First-principles data

HSE06 gives a neutral vacant indium site (Va<sub>In</sub>) (site 1 of 3) in PtIn<sub>6</sub> (P4/mmm, #123) (28-atom cell) a density of states within about 0.4 eV of the Fermi level of 0.409 states/eV per atom.
GGA-PBEsol predicts that a substitutional bismuth impurity at the antimony site (Bi<sub>Sb</sub>) (9-fold site) in Ti<sub>2</sub>SiSb<sub>3</sub> (P-4m2, #115) (1 in 12) has a density of states within about 0.4 eV of the Fermi level of 0.404 states/eV per atom.
LDA predicts that a substitutional oxygen impurity at the sulfur site (O<sub>S</sub>) (6-fold site) in Nb<sub>3</sub>S<sub>4</sub> (P6<sub>3</sub>/m, #176) (1 in 16) has a density of states within about 0.4 eV of the Fermi level of 0.443 states/eV per atom.
r²SCAN gives a neutral Mo vacancy in WMo2Al (P42/mmc) (32-atom cell) a density of states within about 0.4 eV of the Fermi level of 0.501 states/eV per atom.
PBEsol+U+SOC gives a substitutional cerium impurity at the titanium site (Ce<sub>Ti</sub>) in rock-salt TiN (1 in 16) a density of states within about 0.4 eV of the Fermi level of 0.416 states/eV per atom.
GGA-PBEsol predicts that a neutral Ag-on-Al antisite in Ca5Ag2Al (Fmmm) (32-atom cell) has a density of states within about 0.4 eV of the Fermi level of 0.689 states/eV per atom.
r²SCAN predicts that a substitutional yttrium impurity at the scandium site (Y<sub>Sc</sub>) in ScCu<sub>2</sub>O<sub>4</sub> (C2/c, #15) (1 in 4) (remark: doubtful: the cells may differ in a second way, such as a distortion that only some of them made, so their differences needn't come from the stated change) has a density of states within about 0.4 eV of the Fermi level of 0.190 states/eV per atom.
r2SCAN+rVV10 predicts that NbIrCu4 (F-43m) has a density of states within about 0.4 eV of the Fermi level of 0.320 states/eV per atom.
r²SCAN predicts that CaZn<sub>3</sub>In<sub>4</sub>N<sub>4</sub> (I4mm, #107) (remark: doubtful) has a density of states within about 0.4 eV of the Fermi level of 0.390 states/eV per atom.
MS-PBEl predicts that In<sub>3</sub>PSb<sub>2</sub> (P-3m1, #164) has a density of states within about 0.4 eV of the Fermi level of 0.476 states/eV per atom.
r²SCAN predicts that a substitutional lead impurity at the tungsten site (Pb<sub>W</sub>) in W<sub>2</sub>B (I4/mcm, #140) (25% Pb) has a density of states within about 0.4 eV of the Fermi level of 0.439 states/eV per atom.
r²SCAN gives YZrB<sub>4</sub> (P6/mmm, #191) a density of states within about 0.4 eV of the Fermi level of 0.222 states/eV per atom.
GGA-PBEsol predicts that Ti<sub>4</sub>Fe<sub>2</sub>Ir<sub>4</sub>Pd<sub>2</sub>ZnGa<sub>3</sub> (Fmm2, #42) has a density of states within about 0.4 eV of the Fermi level of 0.395 states/eV per atom, a spin polarisation near the Fermi level of 2.75 %, a largest spin moment on one atom of 0.627 μB and an energy of mixing from Ti2FeIr2PdZn2 and Ti2FeIr2PdGa2 in the P-4m2 structure of -1.887 meV/atom.
SG4 gives TiAuAl (Cmcm) (remark: doubtful: the average over energy may be far from the value at the Fermi level itself, and can even change the other way) a density of states within about 0.4 eV of the Fermi level of 0.835 states/eV per atom.
r²SCAN predicts that a neutral vacant vanadium site (Va<sub>V</sub>) (site 1 of 2) in V<sub>2</sub>CGe (R3m, #160) (28-atom cell) has a density of states within about 0.4 eV of the Fermi level of 0.559 states/eV per atom.
r²SCAN gives a neutral niobium-on-titanium antisite defect (Nb<sub>Ti</sub>) in Ti<sub>2</sub>Nb<sub>2</sub>C<sub>3</sub> (P-1, #2) (28-atom cell) a density of states within about 0.4 eV of the Fermi level of 0.369 states/eV per atom.